Simulation summary

According to r²SCAN+U+rVV10, triclinic Sn2CrBaF8 (P-1) (temperature: 300 K) has a 100 × F_cubic/F_harmonic at classical thermal displacements of 22, a four-phonon share of heat-carrying phonon scattering in per cent of 13 and a coherence contribution to lattice thermal conductivity in percent of 33.